At the r2SCAN level, the (1 1 0) facet of TaMo8 (space group #139) (20.0 Å film) shows a WF of 4.54 eV.

According to PBEsol, substitutional P on the Sb site (P(Sb)) (next to 3 Ni, 1 Rh and 6 Ti) in Ti2RhNiSb2 (space group #160) (1 in 8) has a DOS within ~0.4 eV of EF of 0.763 states/eV per atom, a degree of spin polarisation around EF of 13.00 %, a net magnetic moment of the simulation cell (spin only) of 1.697 μB and a maximum site-projected spin moment of 0.669 μB.

At the PBEsol level, Rb2AgTaS4 (space group Fddd) shows a formation enthalpy of -1.06 eV atom⁻¹.

According to PET-OMAD-S (machine-learned potential), neutral B at an interstitial site (B(i)) in BaMgGa3 (space group #119) (25-atom cell, from the pure elements) has a formation energy E_f of 1.66 eV.

According to r2SCAN, substitutional Cu on the Zn site (Cu(Zn)) (site 1 of 2) in HgZn2S3 (space group #160) (1 in 8) has a substitution energy of 1.75 eV.

According to PET-OMat-S (machine-learned potential), MnAu6Ag2 (space group #12) has a mean atomic volume of 17.6 Å^3/atom.

At the r2SCAN level, neutral interstitial Ba (Ba(i)) in BaAu3Si (space group #107) (25-atom cell) shows a maximum host-atom displacement of 1.474 Å.

According to AM05, the (11-20) surface of CaHfO3 (space group R-3) (5.5 Å film) has an ionization potential (IP) of 5.60 eV.